DFT results

When SiH₃(SH)(g) dissociating to SiH₃(g) and SH(g) is calculated with CCSD(T)//ωB97X-D3(BJ) (remark: not checked against measurements), the bond dissociation energy at 0 K is 3.69 eV.
When a freestanding corundum-type Al₂O₃ (α phase, R3̄c) nanosheet with (112̄0) faces and a thickness of 5 cation layers (clean slab, indexed to a 4.8 × 4.8 × 13.0 Å bulk cell) is calculated with one-shot HSE06 on r2SCAN+rVV10 orbitals and geometries (remark: not checked against measurements; the k-mesh can miss a band edge), the electron affinity (from the bulk band edge, mean of both faces) is 1.52 eV.
We ran HSE06 + transition-state theory with a kT/h prefactor on a regular Zn-O bond near the interface of amorphous SiO2 on amorphous InGaZnO4 (model 2) (0.1 Å into the amorphous SiO2 from interface 1, total charge 0, reaction: Zn-O + H2O → Zn-OH + H-O) (remark: one path at one site in one model; not checked against measurements) and found that its log10 of the zero-point-corrected reverse rate per second (at 125 °C) is 5.3 and its log10 of the zero-point-corrected reverse rate per second (at 400 °C) is 8.6.
When the reaction AlCpI* → Al(Cp)* + I* on Al/Co-terminated CoAl(110) is calculated with harmonic transition-state theory on r2SCAN+rVV10//rev-vdW-DF2 (remark: the same calculation in rev-vdW-DF2 missed its lab check on barriers; close to its periodic image, so may depend on the cell's size; an earlier saddle may be higher; the slab's lower magnetic state isn't used), the log10 of the forward rate constant in s⁻¹ (200 °C) is 7.7, the log10 of the forward rate constant in s⁻¹ (300 °C) is 8.4, the log10 of the forward rate constant in s⁻¹ (400 °C) is 9.0 and the log10 of the backward rate constant in s⁻¹ (300 °C, per site at unit coverages) is 4.9.
We ran transition-state theory on r2SCAN+rVV10 on the reaction Ru(EtCp)(NC4H4) → C11H12NRu* + H* (by C-H scission; Ru(EtCp)(NC4H4) = (ethylcyclopentadienyl)(pyrrolyl)ruthenium) on clean (0001) facet of Co (surface cell area 0.84 nm², p = 10 Pa) (remark: this method missed its lab check on sticking probabilities; a higher saddle may lie on the way; assumes that the H is carried off; crowded by its periodic images; the adsorbed molecule has a nearly broken bond; with estimated vibrations) and found that its log10 of the net rate per site in s⁻¹, ignoring competing reactions (150 °C) is -1.9, its log10 of the net rate per site in s⁻¹, ignoring competing reactions (250 °C) is 1.1, its log10 of the net rate per site in s⁻¹, ignoring competing reactions (350 °C) is 3.1 and its log10 of the net rate per site in s⁻¹, ignoring competing reactions (450 °C) is 4.0.
We ran transition-state theory on HSE06-D3(BJ)//r2SCAN+rVV10 on the reaction [C4H9S]* + Hf(NMe2)4 → NMe2* + [C4H9S]Hf(NMe2)3 (Hf(NMe2)4 = tetrakis(dimethylamido)hafnium) at a full inhibitor layer of butanethiol (bound by BuSH + OH* → C4H9S* + H2O; 3.0 per nm²) on hydroxylated monoclinic ZrO₂(1̄11) with 4.5 bridging OH nm⁻² (surface cell area 1.33 nm², p = 10 Pa) (remark: not checked against measurements; in the adsorbed product the ligand only bridges to the surface; with estimated vibrations) and found that its Arrhenius activation energy of desorption of the gaseous product (250 °C) is 1.44 eV and its log10 of the rate constant of desorption of the gaseous product in s⁻¹ (250 °C) is 10.6.
When a Cl atom (bonded to Hf of the surface) of reacted SiCl2 (split into ClSi (on Hf and O) and Cl (on Hf)) on hydroxylated monoclinic HfO₂ (1̄11) facet with 2.3 terminal OH and 2.3 μ-OH groups per nm² (at a coverage of 0.76/nm²) is calculated with HSE06 ΔSCF on r2SCAN+rVV10 geometries (remark: its lab check passed, but had no case like this; other products may be lower), the core-level Cl 2p3/2 binding energy (from the vacuum level of the adsorbate-free surface, calibrated to one measured line) is 202.85 eV.
We ran ωB97M-V//r2SCAN+rVV10 on acetic acid adsorbed on fluorinated anatase TiO2(101), with 5.2 terminal F and 5.2 bridging F per nm² (molecular adsorption, coverage 0.86 nm⁻²) (remark: not checked against measurements) and found that its adsorption energy (negative if bound) is -0.63 eV.
We ran ωB97M-V//ωB97X-D3(BJ) on gaseous Ru(EtCp)Et⁻ (anion of: ethyl(ethylcyclopentadienyl)ruthenium) and found that its ground-state spin multiplicity is 2.
When 1L-GeSe in the SnS-type phase (at +2% strain along the armchair axis with the other axis held, uniform polarization reversal at fixed lattice, s is the path length over all atoms) is calculated with r2SCAN+rVV10 (remark: not checked against measurements; the gap closes away from the polar form, so it's sensitive to the k-mesh), the energy relative to the start at s = 0.21 Å is 76.0 meV per 4-atom cell, the energy relative to the start at s = 0.43 Å is 324.9 meV per 4-atom cell, the energy relative to the start at s = 0.65 Å is 457.3 meV per 4-atom cell, the energy relative to the start at s = 0.98 Å is 274.0 meV per 4-atom cell and the energy relative to the start at s = 1.28 Å is 229.1 meV per 4-atom cell.
We ran r2SCAN on a Zn atom (bonded to 4 O; 3.70 Å from the defect) at an O vacancy holding one H (charge -1; as H on metal; the missing O was bonded to 1 In and 3 Zn; nearest metals Zn at 1.6 Å, Zn at 1.8 Å, In at 2.0 Å, Zn at 2.2 Å and Zn at 3.1 Å) in amorphous In-Ga-Zn oxide (In:Ga:Zn = 5:1:6) (remark: not checked against measurements; a learned potential made the glass; it may ionize in a larger cell; metals trap two of the electrons, and in HSE06 such forms are almost never as stable as charge +1; without the cell's charged background, about 0.2 eV higher per unit of positive charge; with the core hole its sign may differ) and found that its initial-state Zn 1s binding-energy shift (relative to its element's mean in the defect-free film) is 0.01 eV and its initial-state Zn 1s binding-energy shift (relative to the same atom without the defect) is -0.14 eV.
When the Ag_Si defect in beta-Si₃N₄ (μ_tot(q = -1) = 2 μB, μ_tot(q = -2) = 1 μB) is calculated with DD-r2SCAN (remark: such values missed their lab check), the emission width at 0 K (electron capture at charge -1) is 0.50 eV and the emission width at 0 K (hole capture at charge -2) is 0.48 eV.
When a free-standing Hf₀.₅Zr₀.₅O₂ slab (parent phase: polar orthorhombic Pca21, orientation: (001), cation layers: 6) (c is the polar axis, cation planes alternate between Hf and Zr, per 1×2 cell of 53 Å²: 1 × F⁻ addition on the positive surface, 1 × O-to-F exchange on the negative surface) is calculated with r2SCAN+rVV10 (remark: not checked against measurements; includes the effect of the field from its faces' net charge), the excess energy per surface area (mean of both faces, relative to the crystal and free HF and H2O at 0 K) is 1.712 J/m² and the energy relative to the bulk monoclinic (P21/c) phase and free HF and H2O at 0 K is 510.2 meV per cation.
We ran r2SCAN+rVV10 + spin-orbit coupling on Ir_Mo defect in a free-standing 2H-MoTe₂ monolayer (remark: such values missed their lab check) and found that its transition level above valence band (0/-1) is 0.96 eV, its transition level below conduction band (0/-1) is 0.08 eV and its transition level relative to the vacuum level (0/-1) is -3.99 eV.
When polar orthorhombic (Pca21) Hf0.5Zr0.5O2 with Gd on 6.25% of the cation sites and compensating vacancies on 1.56% of the O sites ((111) film at +1% biaxial strain, one quasi-random Hf15Zr15Gd2O63 cell, uniform polarization reversal with the polar and spacer layers swapping roles) is calculated with LDA (remark: not checked against measurements), the switching barrier is 35.5 meV per formula unit, the energy of the reversed state relative to the start, with the dopants left in place is 17.3 meV per formula unit and the spontaneous polarization (half the charge switched along c) is 48.3 μC/cm².
When the gas-phase dissociation GeMe3(OSiH3) → GeMe3 + SiH3O is calculated with PBE0-D3(BJ)//ωB97X-D3(BJ) (remark: not checked against measurements), the bond dissociation energy at 0 K is 4.63 eV.
When an isolated neutral Mg–Sc atom pair (state: lowest found, energy reference: free atoms) is calculated with scalar-relativistic LDA (remark: not checked against measurements), the interaction energy (0.45 Å apart) is 807.6 eV, the interaction energy (0.5 Å apart) is 591.5 eV, the interaction energy (0.6 Å apart) is 339.9 eV, the interaction energy (0.7 Å apart) is 213.1 eV, the interaction energy (0.8 Å apart) is 143.6 eV and the interaction energy (0.9 Å apart) is 100.1 eV.
We ran r2SCAN on a Zn atom (bonded to 4 O at 1.90 to 2.07 Å) in amorphous InGaZnO₄ with a low mass density of 5.53 g cm⁻³ (pristine structure from quench run 6) (remark: such values missed their lab check; a learned potential made the glass) and found that its quadrupole coupling C_Q of ⁶⁷Zn is -26.6 MHz and its field-gradient asymmetry η is 0.34.
When the gas-phase reaction Al(CH3CH(CH2)CH3)I2 → Al(CH3CHCH2)I2 + CH3 is calculated with RPBE//PBE0-D3(BJ) (remark: not checked against measurements), the reaction enthalpy at 298 K is 275.4 kJ/mol.
We ran scalar-relativistic r2SCAN on an isolated neutral Fe–Co atom pair (lowest-energy state found, ratio of the interatomic potential to the unscreened nuclear repulsion) (remark: not checked against measurements; r2SCAN's free Co atom has a configuration that isn't the lowest in CCSD(T)) and found that its screening function (1.4 Å apart) is 0.000778, its screening function (1.5 Å apart) is 0.000336, its screening function (1.6 Å apart) is 4.58e-05, its screening function (1.8 Å apart) is -0.000261 and its screening function (2 Å apart) is -0.000388.
We ran PBEsol on sphalerite-type GaN with Sc occupying 8.33% of the cation sublattice (unstressed, disorder represented by a single Ga₄₄Sc₄N₄₈ quasirandom cell) (remark: not checked against measurements) and found that its energy relative to the wurtzite phase is 19.5 meV per formula unit.
When CF3COOH adsorbed on a-SiO₂ with an OH site density of 4.1 sites/nm² (supercell area of 1.45 nm²) is calculated with r2SCAN+rVV10 (remark: one patch of a glass that a learned potential made; the slab has a lower form), the change in the cell's dipole moment on adsorption (positive if its positive end points outward) is -0.13 e Å, the zero-point correction to the adsorption energy is 0.06 eV and the harmonic entropy of adsorption (250 °C, 1 bar) is -186 J/(mol K).
When the band of the Si-Si stretch of Si bonded to three C and Si (mixed with the motion of the slab's own bonds; one mode per cell) at the reacting site after the step SiMe3Cl → SiMe3* + Cl* on clean Si(100)-p(2×2) with buckled dimers (simulation cell of 1.2 nm²) is calculated with r2SCAN+rVV10 (remark: the product may have lower forms), the harmonic wavenumber is 458 cm-1 and the harmonic wavenumber with D in place of H is 447 cm-1.
When the aqueous half-reaction [MnCl4(H2O)2]⁻ + e⁻ ⇌ [MnCl4]²⁻ + 2 H2O is calculated with LC-ωPBE-D3(BJ)/SMD//B3LYP-D4 with no outer waters and a literature proton hydration energy (remark: the same calculation in ωB97M-V/SMD missed its lab check; the method's mean absolute error on like measurements is 0.44 V), the standard reduction potential vs SHE is 1.49 V.
We ran ωB97M-V/SMD//B3LYP-D4 with no outer waters on [Y(C₄H₄O₆)(H₂O)₅]⁺(aq) (dodecahedral, singlet, ligand bound by 1 alcohol OH and 2 carboxyl O, protonated at alcohol O and coordinated alcohol O; ligand, in any protonation state: L-tartrate) and found that its intrinsic atomic orbital charge on Y is 1.43 e, its intrinsic atomic orbital charge on the L-tartrate ligand is -1.31 e, its mean intrinsic atomic orbital charge per water ligand is 0.18 e and its intrinsic atomic orbital charge on the most positive H is 0.436 e.
When the Σ3 (552)/(112) [11̄0] asymmetric tilt GB in bcc W is calculated with RPBE (remark: the same calculation in r2SCAN missed its lab check), the grain boundary energy is 2.151 J/m².
When the gas-phase DEA reaction CFCl₂I + e⁻ → CFCl₂ + I⁻ is calculated with ωB97M-V//ωB97X-D3(BJ) (remark: not checked against measurements), the thermochemical threshold energy at 0 K is -1.11 eV.
We ran LC-ωPBE-D3(BJ)/SMD//B3LYP-D4 on neutral Si–O bond hydrolysis in Si(OH)₃–OSiH₃ (SiO₂ cluster model) in water (microsolvated by 6 additional waters, in pure water, associative channel) (remark: this method missed its lab check) and found that its Gibbs energy barrier at 25 °C (largest rise from the reactants or any minimum reached first) is 77.3 kJ/mol and its log10 of the Eyring rate per bond in s⁻¹ (25 °C, in pure water) is -0.7.
When Ir(EtCp)(chd) adsorbed on Ir(111) (chd: 1,3-cyclohexadiene) is calculated with rev-vdW-DF2, the zero-point energy change on adsorption is -0.06 eV, the net Bader charge on the adsorbate is 0.43 e, the work function change on adsorption (one adsorbate per 1.61 nm²) is -1.83 eV and the highest harmonic wavenumber of the adsorbate is 3161 cm-1.
We ran rev-vdW-DF2 on ruthenium cluster (n = 6) on a bare GaN(101̄0) substrate (putative global minimum, unreacted with the surface) (remark: the same calculation in r2SCAN+rVV10 missed its lab check; a larger cell may hold a lower, longer shape; the flat form isn't level) and found that its binding energy per atom against isolated adatoms (positive if bound) is 1.94 eV, its energy to detach one atom as an isolated adatom is 2.68 eV, its energy per atom relative to the bulk metal is 1.91 eV, its binding energy per atom against free atoms (positive if bound) is 5.25 eV, its energy to split into adsorbed clusters of 4 and 2 atoms is 2.70 eV and its energy to split into adsorbed clusters of 3 and 3 atoms is 4.69 eV.
When Ni substituting for Al at the Σ3 (112)[1-10] symmetric tilt grain boundary in CsCl-type NiAl (1.24 solute atoms per nm²) is calculated with PBEsol + Landauer transport (remark: the same calculation in r2SCAN missed its lab check on pure metals' clean boundaries; may not be converged), the specific resistance added to the clean boundary's is 0.060 fΩ m², the specific resistance is 0.340 fΩ m², the mean electron reflection probability is 26.4 % and the Landauer conductance per area is 0.7742 ×10¹⁵ S/m².
We ran PBE0-D3(BJ)/SMD//B3LYP-D4 with no outer waters on the aqueous conversion of [Cu(C7H5O2)(H2O)5]⁺ (octahedral, doublet, ligand bound by 1 carboxyl O) to [Cu(C7H5O2)(H2O)4]⁺ (square pyramidal, doublet, ligand bound by 1 carboxyl O) (balanced by liquid water; ligand, in any protonation state: benzoate) (remark: not checked against measurements) and found that its standard Gibbs energy change at 25 °C is -1.4 kJ/mol.